Simulation summary

| crystal | symmetry | case | method | remark | result | lab value |
|---|---|---|---|---|---|---|
| Ag2CdGeCl6 | R3 | - | r²SCAN+rVV10+SOC | - | volume per atom 23.8 Å^3/atom | - |
| MnRu2Bi | Fm-3m | on the lattice of MnRu2Sb | WC | - | magnetic moment 1.01 μ_B/atom | - |
| ZrNbTi2Si4 | Pm | - | DFT (r2SCAN) | - | crystal density 5.200 g/cc; ⟨d_NN⟩ 2.509 Å; a-axis length 5.099 Å; lattice parameter b 3.693 Å; unit-cell parameter c 6.652 Å; lattice angle β of the conventional cell 90.73 deg | - |
| RhPt2Mg3 | P4/mmm | - | optB88-vdW | - | formation energy from the elements -0.83 eV atom⁻¹ | - |
| La2AuSi | Pmmm | - | optB88-vdW | - | DOS near E_F (about ±0.2 eV) 0.733 states/eV per atom; average Fermi velocity 3.561 10⁵ m/s | - |
| IrGe2 | I4/mcm | - | PET-OMat-S (machine-learned potential) | - | formation energy from the elements -0.19 eV atom⁻¹ | - |
| MgCdZn2Te4 | P-4m2 | - | hybrid DFT (HSE06) | - | calculated minimum vertical band gap 2.096 eV | - |
| HfZrN2 | P4/mmm | - | hybrid DFT (HSE06) | doubtful: it includes the strain energy of another functional's geometry | formation energy from the elements -1.81 eV atom⁻¹ | - |
| LuZr3Al8 | P3m1 | - | PET-OMat-S (machine-learned potential) | - | elastic stiffness constant C44 77.68 GPa; Poisson's ratio ν_H in the Hill approximation 0.195; longitudinal wave speed c_L in a polycrystal 6.459 km s⁻¹; S-wave velocity of the polycrystalline material 3.976 km s⁻¹; Debye temperature (elastic) 497.2 K | - |
| Bi2SiO5 | Cmc21 | +2.4% shear strain between [001] and [010] | DFT (r2SCAN) | - | static k value 33.6 | unstrained Bi2SiO5 (orthorhombic, Cmc21): static permittivity = 30 |
| LiAgIn2Se3S | P1 | - | hybrid DFT (HSE06) | - | volume per atom 26.4 Å^3/atom | - |
| NiGaO3 | P6_3/mmc | +1% (11-20) biaxial strain | DFT (LDA) | - | magnetic moment 0.20 μ_B/atom | - |